DFT results

compound  symmetry  case  theory  remark  quadrupole coupling constant C<sub>Q</sub>(²⁷Al) [MHz]  Voronoi atomic spin population ρ [electrons]
alpha-Al<sub>2</sub>O<sub>3</sub>  R-3c  aluminum-site vacancy (VAl), charge 0, spin 3/2, about C3 symmetry, nucleus: Al with 6 O at 1.86 to 1.97 Å, 3.0 Å from the atom with the most spin, mean of 3 alike  r²SCAN on HSE06 geometries  the ground state is unsure  1.32  -0.002
w-AlN  -  nitrogen-site vacancy complexed with carbon at the nitrogen position (VN–CN), charge +1, spin 1/2, about Cs symmetry, nucleus: Al with 3 N at 1.84 to 1.90 Å, 3.42 Å from the atom with the most spin  r²SCAN on HSE06 geometries  -  20.2  0.134